Calculated properties

| Crystal | Symmetry | Theory | Formation enthalpy [eV atom⁻¹] |
|---|---|---|---|
| Hf2TiNb3O9N3 | P21 | HSE06 | -2.56 |
| KAgThS3 | Cmcm | r2SCAN+rVV10 | -1.62 |
| SrMg(TeO3)2 | Pnma | r²SCAN | -1.98 |
| SnSb4As3 | R3m | r²SCAN | 0.00 |
| Cu3GaS4 | P-43m | r²SCAN | -0.51 |
| Li5Al10Nb3V2N20 | P21 | r²SCAN | -1.32 |
| YNiBi | P42/mmc | r²SCAN | -0.66 |
| Mg2HfTi2C2O3 | R-3m | r²SCAN | -2.14 |